1. K3Sb2 in C2/c: r²SCAN+rVV10 mean Bader basin volume (K) 24.5 Å³, mean Bader basin volume (Sb) 58.7 Å³